Relaxed structures from a DFT study of Ni on Ga's site at the perfect screw dislocation in GaAs (F-43m)

They can include metastable forms and reference structures, such as a clean host or a free molecule. Learned potentials proposed many of the starting structures, and made any amorphous part.

The defect in the dipole's cell (As288Ga287Ni, charge -1, net moment 2 μB), relaxed in r2SCAN:
576
Lattice="21.2493 -19.6576 2.0034 20.655 19.6576 -2.0062 0 0 16.0337" pbc="T T T"
Ga 30.111 10.226 -0.968
As 27.779 9.46 -0.754
Ga 13.84 6.896 -0.679
As 13.843 9.349 -0.75
As 25.471 6.178 -0.563
Ga 16.156 10.188 -0.598
Ga 23.127 10.26 -0.567
As 16.152 12.643 -0.563
Ga 25.43 13.557 -0.591
As 18.512 6.126 -0.506
Ga 20.824 6.966 -0.488
As 20.812 9.421 -0.529
As 23.115 12.718 -0.505
Ga 18.461 13.482 -0.471
Ga 18.542 3.673 -0.362
As 18.436 15.934 -0.323
Ga 20.734 16.786 -0.291
Ga 40.714 0.399 0.031
As 20.657 19.235 -0.026
Ga 5.785 0.483 0.115
Ga 30.044 0.521 0.26
As 25.699 -3.657 0.38
Ga 14.122 -2.954 0.383
As 5.687 2.924 0.388
Ga 28.015 -2.812 0.459
Ga 35.934 3.588 0.46
As 33.678 2.618 0.641
Ga 8.002 3.699 0.621
As 11.853 -3.883 0.695
As 8.009 6.165 0.732
As 30.408 -6.935 0.829
Ga 11.811 -6.299 0.776
Ga 31.3 6.942 0.911
As 10.336 9.408 0.978
As 31.294 9.405 0.987
As 9.461 -6.973 1.122
Ga 10.33 6.947 1.06
Ga 32.714 -6.11 1.186
As 28.949 6.245 1.217
Ga 12.667 10.189 1.203
As 32.7 -3.626 1.261
As 12.727 2.786 1.33
Ga 28.967 3.819 1.292
Ga 26.619 10.277 1.293
As 15.018 6.094 1.372
Ga 24.308 6.996 1.448
As 17.325 9.383 1.423
As 24.299 9.453 1.421
As 26.617 12.74 1.365
Ga 14.976 13.478 1.419
Ga 7.039 -2.768 1.531
Ga 15.031 3.637 1.519
As 21.994 6.156 1.524
Ga 17.333 6.927 1.474
Ga 19.638 10.22 1.476
As 19.625 12.674 1.527
Ga 21.934 13.516 1.525
As 4.739 -3.64 1.588
Ga 35.022 -2.833 1.564
As 26.671 2.904 1.577
As 10.711 -0.567 1.661
As 19.713 2.852 1.679
Ga 22.018 3.699 1.663
As 21.898 15.968 1.684
As 34.874 -0.376 1.836
Ga 12.945 0.371 1.917
Ga 26.627 0.435 1.891
As 17.504 -0.451 2.022
As 24.353 -0.396 1.977
Ga 2.278 0.438 2.009
Ga 19.798 0.405 1.966
Ga 37.201 0.377 2.03
As 6.956 -0.332 2.099
As 20.001 -16.807 2.301
Ga 22.301 -15.955 2.313
As 22.197 -3.691 2.284
Ga 17.57 -2.903 2.274
Ga 24.5 -2.836 2.319
As 22.281 -13.499 2.449
As 19.921 -6.989 2.442
Ga 22.231 -6.144 2.443
As 15.269 -3.752 2.404
As 37.173 2.822 2.402
Ga 4.531 3.731 2.409
Ga 17.616 -12.751 2.5
Ga 24.592 -12.661 2.519
As 17.617 -10.289 2.548
As 24.592 -10.203 2.546
Ga 19.929 -9.446 2.494
Ga 15.279 -6.206 2.541
As 15.304 -13.595 2.605
As 26.912 -6.902 2.6
As 29.272 -3.622 2.599
Ga 10.611 -2.914 2.614
Ga 26.906 -9.357 2.676
As 9.175 3.014 2.723
Ga 32.521 3.62 2.704
Ga 12.966 -9.48 2.765
As 12.969 -7.029 2.777
Ga 29.243 -6.088 2.775
As 32.481 6.093 2.846
Ga 30.057 0.601 2.87
Ga 30.115 10.243 3.042
Ga 9.074 0.609 3.069
As 11.523 6.112 3.133
As 33.918 -7.017 3.186
Ga 8.29 -6.102 3.191
As 30.156 3.005 3.241
Ga 11.524 3.645 3.228
Ga 31.578 -2.897 3.337
Ga 13.842 6.925 3.332
Ga 27.789 7.005 3.273
As 13.831 9.386 3.26
As 27.786 9.462 3.27
As 8.314 -3.63 3.365
As 25.472 6.186 3.446
Ga 16.151 10.202 3.406
Ga 23.124 10.252 3.442
As 16.14 12.659 3.439
Ga 25.427 13.548 3.41
As 36.211 -3.722 3.548
As 18.505 6.115 3.502
Ga 20.819 6.958 3.518
As 20.809 9.414 3.478
As 23.113 12.708 3.501
Ga 18.454 13.489 3.538
As 16.219 2.813 3.583
Ga 18.531 3.659 3.647
Ga 25.495 3.729 3.562
Ga 38.516 -2.895 3.699
Ga 3.542 -2.833 3.652
As 23.188 2.889 3.686
As 18.424 15.942 3.688
Ga 20.724 16.792 3.722
As 27.931 -0.328 3.872
As 3.384 -0.394 3.995
As 20.963 -0.422 3.993
As 38.461 -0.447 3.96
Ga 16.265 0.373 3.965
Ga 23.243 0.439 3.961
Ga 33.941 0.368 4.029
Ga 40.748 0.404 4.011
As 20.638 19.241 4.003
As 13.936 -0.481 4.069
Ga 5.651 0.44 4.079
As 23.478 -16.77 4.292
Ga 18.821 -15.996 4.338
As 18.737 -3.725 4.292
Ga 21.037 -2.871 4.259
As 31.693 -0.559 4.295
Ga 18.76 -6.18 4.441
As 25.695 -3.636 4.384
Ga 14.077 -2.926 4.39
Ga 27.999 -2.763 4.434
As 5.708 2.908 4.398
As 18.802 -13.539 4.481
As 25.761 -13.472 4.529
Ga 21.111 -12.696 4.462
As 21.105 -10.239 4.5
Ga 23.419 -9.397 4.534
As 16.453 -7.021 4.531
As 23.411 -6.94 4.472
Ga 35.981 3.629 4.466
Ga 14.143 -12.764 4.649
Ga 16.456 -9.477 4.569
Ga 25.727 -6.095 4.559
As 33.678 2.783 4.648
Ga 28.074 -12.651 4.698
As 14.146 -10.31 4.719
As 28.076 -10.199 4.703
As 11.744 -3.662 4.681
Ga 7.995 3.835 4.681
As 30.413 -6.963 4.844
Ga 11.759 -6.149 4.777
As 7.987 6.256 4.756
Ga 30.403 -9.416 4.93
Ga 31.29 6.932 4.908
As 10.339 9.415 4.989
As 31.289 9.396 4.989
As 9.452 -6.949 5.139
Ga 10.333 6.959 5.067
Ga 32.766 -6.287 5.19
As 28.967 6.156 5.234
Ga 12.666 10.188 5.248
As 32.809 -3.875 5.263
Ga 28.972 3.686 5.332
Ga 26.607 10.286 5.299
As 12.72 2.737 5.368
As 15.012 6.077 5.376
As 17.322 9.381 5.425
As 24.294 9.448 5.431
As 26.601 12.739 5.377
Ga 14.982 13.451 5.449
Ga 7.059 -2.811 5.505
Ga 15.028 3.612 5.535
As 21.988 6.157 5.532
Ga 17.328 6.922 5.481
Ga 24.302 6.99 5.458
Ga 19.638 10.219 5.481
As 19.628 12.676 5.53
Ga 21.94 13.519 5.53
As 4.745 -3.656 5.588
Ga 35.079 -2.945 5.584
As 26.65 2.922 5.582
Ga 9.038 0.556 5.676
As 19.711 2.852 5.684
Ga 22.016 3.703 5.667
As 21.909 15.975 5.686
Ga 26.747 0.48 5.848
As 35.14 -0.5 5.94
Ga 19.782 0.402 5.942
As 17.499 -0.459 5.969
As 6.83 -0.389 6.03
As 24.439 -0.379 5.979
Ga 37.381 0.374 6.031
Ga 12.85 0.331 6.132
Ga 2.275 0.438 6.057
As 20.008 -16.806 6.304
Ga 22.307 -15.96 6.317
As 22.209 -3.681 6.299
Ga 17.56 -2.908 6.268
Ga 24.514 -2.822 6.334
As 15.261 -3.76 6.385
As 37.195 2.811 6.4
Ga 4.528 3.729 6.393
As 22.286 -13.503 6.455
Ga 17.627 -12.735 6.51
Ga 24.596 -12.662 6.528
Ga 19.935 -9.437 6.506
As 19.927 -6.98 6.456
Ga 15.276 -6.215 6.536
Ga 22.239 -6.136 6.455
As 15.316 -13.568 6.62
As 17.623 -10.276 6.561
As 24.589 -10.207 6.554
As 26.9 -6.926 6.602
As 29.225 -3.65 6.576
Ga 12.961 -9.484 6.738
Ga 26.907 -9.383 6.678
As 12.959 -7.028 6.724
As 9.169 2.87 6.655
Ga 29.221 -6.106 6.773
Ga 10.609 -3.015 6.828
Ga 32.444 3.635 6.779
As 31.65 -0.586 6.89
As 32.461 6.102 6.857
Ga 30.109 10.229 7.048
Ga 31.566 -3.011 7.148
As 10.696 -0.589 7.084
As 11.507 6.104 7.137
Ga 8.269 -6.11 7.212
Ga 11.479 3.642 7.204
Ga 27.779 7.014 7.246
As 33.914 -7.02 7.261
As 30.127 2.872 7.326
Ga 13.839 6.893 7.339
As 13.843 9.346 7.268
As 27.778 9.462 7.262
As 8.272 -3.652 7.405
Ga 16.156 10.183 7.419
Ga 25.431 13.556 7.427
As 18.512 6.127 7.511
As 25.47 6.18 7.452
Ga 20.824 6.965 7.529
As 20.811 9.421 7.488
Ga 23.127 10.26 7.45
As 16.151 12.637 7.457
As 23.114 12.717 7.512
Ga 18.46 13.478 7.547
As 36.215 -3.757 7.6
As 16.242 2.819 7.6
Ga 25.49 3.723 7.596
Ga 38.512 -2.906 7.724
Ga 3.557 -2.826 7.654
As 23.18 2.888 7.691
Ga 18.542 3.674 7.655
As 18.435 15.93 7.698
Ga 20.733 16.784 7.728
As 27.783 -0.391 7.949
Ga 33.804 0.322 7.863
Ga 23.231 0.437 7.935
As 38.451 -0.461 8.032
As 3.481 -0.383 8.013
As 20.933 -0.418 7.987
Ga 16.429 0.383 7.969
As 20.649 19.232 8.003
As 14.187 -0.503 8.057
Ga 40.729 0.399 8.052
Ga 5.784 0.482 8.135
As 23.473 -16.768 8.306
Ga 18.835 -15.992 8.346
As 18.722 -3.719 8.297
Ga 21.024 -2.867 8.263
Ga 29.993 0.556 8.301
Ga 18.751 -6.176 8.448
As 25.698 -3.656 8.396
Ga 14.122 -2.954 8.4
As 5.686 2.922 8.406
As 18.808 -13.538 8.488
As 25.763 -13.472 8.541
Ga 21.116 -12.698 8.468
As 21.107 -10.242 8.508
Ga 23.419 -9.402 8.544
As 16.439 -7.014 8.541
As 23.41 -6.947 8.482
Ga 28.015 -2.811 8.478
Ga 35.978 3.6 8.46
Ga 16.445 -9.473 8.579
Ga 25.724 -6.109 8.567
As 33.67 2.73 8.626
Ga 8.001 3.697 8.638
Ga 14.131 -12.751 8.661
Ga 28.07 -12.63 8.742
As 14.125 -10.285 8.727
As 28.075 -10.181 8.729
As 11.853 -3.882 8.712
As 30.403 -6.946 8.848
Ga 11.811 -6.298 8.793
As 8.008 6.163 8.75
Ga 30.409 -9.407 8.943
Ga 31.292 6.948 8.928
As 10.334 9.403 8.996
As 31.293 9.409 9.004
As 9.461 -6.971 9.14
Ga 10.328 6.943 9.078
Ga 32.713 -6.143 9.207
As 28.944 6.251 9.232
Ga 12.665 10.18 9.223
As 32.699 -3.664 9.292
As 12.727 2.786 9.347
Ga 28.959 3.828 9.305
Ga 26.62 10.276 9.311
As 15.018 6.094 9.39
As 17.324 9.382 9.442
As 24.299 9.452 9.438
As 26.617 12.739 9.383
Ga 14.976 13.459 9.447
Ga 7.039 -2.769 9.549
Ga 15.031 3.636 9.537
As 21.994 6.156 9.541
Ga 17.333 6.926 9.492
Ga 24.308 6.995 9.465
Ga 19.638 10.219 9.493
As 19.624 12.673 9.546
Ga 21.934 13.515 9.542
As 4.739 -3.641 9.605
Ga 35.033 -2.923 9.596
As 26.667 2.904 9.591
As 10.711 -0.567 9.678
As 19.713 2.853 9.696
Ga 22.018 3.699 9.681
As 21.897 15.967 9.702
As 34.885 -0.486 9.929
Ga 12.945 0.371 9.935
Ga 26.61 0.434 9.904
As 17.504 -0.451 10.039
As 24.339 -0.397 9.992
Ga 2.272 0.436 10.031
Ga 19.798 0.405 9.984
Ga 37.207 0.366 10.035
As 6.956 -0.333 10.117
As 20.005 -16.808 10.319
Ga 22.305 -15.955 10.331
As 22.195 -3.692 10.3
Ga 17.57 -2.903 10.291
Ga 24.497 -2.837 10.335
As 15.269 -3.751 10.421
As 37.161 2.808 10.419
Ga 4.528 3.729 10.428
As 22.282 -13.5 10.466
Ga 17.622 -12.748 10.516
Ga 24.592 -12.663 10.536
Ga 19.93 -9.446 10.511
As 19.92 -6.989 10.459
Ga 22.23 -6.145 10.46
As 15.307 -13.589 10.616
As 17.617 -10.288 10.564
As 24.591 -10.205 10.564
As 26.908 -6.906 10.617
Ga 15.279 -6.206 10.559
As 29.264 -3.63 10.613
Ga 10.611 -2.914 10.632
Ga 26.904 -9.36 10.693
As 9.175 3.014 10.74
Ga 12.967 -9.48 10.782
As 12.969 -7.028 10.794
Ga 29.238 -6.095 10.792
Ga 32.485 3.624 10.772
Ga 30.033 0.601 10.89
As 32.478 6.093 10.86
Ga 9.074 0.609 11.086
Ga 30.117 10.239 11.063
As 33.916 -7.029 11.211
Ga 8.29 -6.104 11.209
Ga 11.524 3.644 11.246
As 11.523 6.112 11.151
As 30.131 3.004 11.262
Ga 27.789 7.004 11.295
As 13.831 9.384 11.282
As 27.786 9.461 11.289
As 8.315 -3.631 11.382
Ga 31.567 -2.916 11.355
Ga 13.841 6.924 11.351
Ga 16.151 10.199 11.428
Ga 25.427 13.547 11.427
As 18.505 6.115 11.519
As 25.472 6.185 11.464
Ga 20.819 6.958 11.536
As 20.809 9.413 11.495
Ga 23.124 10.252 11.459
As 16.141 12.653 11.466
As 23.113 12.708 11.518
As 36.209 -3.749 11.59
As 16.219 2.812 11.601
Ga 25.496 3.728 11.581
Ga 18.452 13.49 11.556
Ga 38.508 -2.903 11.719
Ga 3.541 -2.835 11.67
As 23.189 2.888 11.704
Ga 18.531 3.659 11.665
As 18.419 15.942 11.709
Ga 20.719 16.791 11.74
As 27.913 -0.334 11.881
As 38.419 -0.457 11.995
As 3.384 -0.395 12.014
As 20.962 -0.422 12.012
Ga 16.265 0.373 11.983
Ga 23.243 0.438 11.982
Ga 40.716 0.396 12.036
As 20.629 19.239 12.019
As 13.937 -0.481 12.086
Ga 33.903 0.332 12.107
Ga 5.65 0.439 12.097
As 23.475 -16.772 12.312
As 18.737 -3.727 12.309
Ga 21.037 -2.872 12.277
As 31.651 -0.585 12.283
Ga 18.816 -16.006 12.356
As 25.69 -3.639 12.399
Ga 14.078 -2.927 12.407
As 5.708 2.908 12.415
As 18.796 -13.547 12.499
As 25.759 -13.474 12.547
Ga 21.107 -12.701 12.479
As 21.102 -10.243 12.518
As 16.452 -7.023 12.548
As 23.409 -6.943 12.489
Ga 18.76 -6.181 12.458
Ga 27.995 -2.769 12.453
Ga 35.972 3.616 12.496
Ga 16.455 -9.48 12.587
Ga 23.416 -9.401 12.551
Ga 25.724 -6.097 12.576
Ga 14.145 -12.77 12.669
Ga 28.072 -12.653 12.716
As 14.145 -10.315 12.736
As 28.074 -10.201 12.72
As 11.744 -3.663 12.698
As 33.673 2.76 12.673
Ga 7.995 3.835 12.698
Ga 11.759 -6.15 12.795
As 7.987 6.257 12.773
Ga 30.4 -9.418 12.948
As 30.409 -6.966 12.861
Ga 31.295 6.916 12.941
As 10.339 9.418 13.006
As 31.292 9.385 13.01
Ga 10.333 6.961 13.084
As 9.453 -6.952 13.158
Ga 32.76 -6.284 13.209
As 32.803 -3.875 13.282
As 28.967 6.153 13.256
Ga 12.665 10.196 13.266
Ga 26.607 10.286 13.317
As 12.721 2.737 13.385
Ga 28.971 3.684 13.37
As 15.013 6.077 13.394
As 17.323 9.38 13.445
As 24.294 9.447 13.448
As 26.601 12.739 13.394
Ga 7.059 -2.811 13.522
As 21.989 6.156 13.549
Ga 17.329 6.921 13.499
Ga 24.302 6.99 13.476
Ga 19.639 10.22 13.499
As 19.629 12.676 13.547
Ga 14.977 13.468 13.469
Ga 21.94 13.52 13.546
As 4.746 -3.657 13.605
Ga 35.064 -2.908 13.605
As 26.649 2.919 13.603
Ga 15.029 3.612 13.552
Ga 9.039 0.556 13.692
As 19.712 2.852 13.701
Ga 22.018 3.702 13.685
As 21.909 15.976 13.701
Ga 26.754 0.477 13.872
As 17.499 -0.46 13.987
As 6.831 -0.39 14.046
As 24.444 -0.381 14
Ga 19.782 0.402 13.962
As 35.03 -0.495 14.073
Ga 12.85 0.33 14.149
Ga 37.29 0.349 14.069
Ga 2.268 0.438 14.072
As 19.994 -16.813 14.326
Ga 22.297 -15.965 14.335
As 22.209 -3.682 14.317
Ga 17.56 -2.909 14.285
As 15.261 -3.762 14.402
Ga 24.514 -2.824 14.351
As 37.171 2.797 14.435
Ga 4.526 3.73 14.409
As 22.281 -13.508 14.473
Ga 17.622 -12.742 14.53
Ga 24.592 -12.665 14.545
Ga 19.933 -9.441 14.524
As 19.926 -6.983 14.473
Ga 22.238 -6.138 14.472
As 15.311 -13.578 14.64
As 17.621 -10.282 14.579
As 24.586 -10.21 14.571
As 26.899 -6.928 14.619
Ga 15.276 -6.217 14.554
As 29.22 -3.649 14.588
Ga 26.904 -9.384 14.695
As 12.959 -7.031 14.741
As 9.17 2.871 14.672
Ga 12.961 -9.488 14.757
Ga 29.219 -6.102 14.789
Ga 10.609 -3.015 14.845
Ga 32.468 3.579 14.843
As 31.735 -0.55 14.85
As 32.468 6.068 14.885
Ga 31.552 -2.96 15.146
As 10.696 -0.589 15.101
Ga 8.269 -6.11 15.229
Ga 11.479 3.643 15.221
As 11.508 6.106 15.153
As 33.912 -7.011 15.279
Ga 27.781 7.011 15.269
As 8.272 -3.652 15.422
As 30.131 2.858 15.352
As 36.203 -3.741 15.62
As 16.242 2.818 15.616
Ga 25.492 3.721 15.617
Ga 38.501 -2.899 15.743
Ga 3.557 -2.826 15.67
As 23.181 2.887 15.709
Ni 33.698 0.267 15.934
As 38.436 -0.455 16.049
As 3.483 -0.382 16.025
As 20.937 -0.418 16.005
As 27.805 -0.392 15.972
Ga 16.428 0.382 15.986
Ga 23.236 0.436 15.955
As 14.187 -0.503 16.073
As 23.47 -16.768 16.322
As 18.722 -3.72 16.314
Ga 21.025 -2.868 16.28
Ga 18.811 -16.003 16.368
As 18.801 -13.546 16.507
Ga 21.109 -12.702 16.485
As 21.104 -10.246 16.525
As 23.409 -6.949 16.5
Ga 18.75 -6.177 16.465
As 25.763 -13.471 16.558
Ga 16.444 -9.477 16.597
Ga 23.417 -9.404 16.561
As 16.439 -7.017 16.558
Ga 25.724 -6.11 16.583
Ga 14.127 -12.759 16.685
As 14.124 -10.291 16.745
As 28.078 -10.177 16.745
Ga 28.07 -12.627 16.759
Ga 30.411 -9.398 16.959
